{"compound": "SnPbSi₂S₆", "space_group": "R3", "method": "PBE", "remark": "doubtful: it includes the strain energy of another functional's geometry", "mixing enthalpy with respect to R3c PbSiS₃ and R3c SnSiS₃ [meV per atom]": 0.115}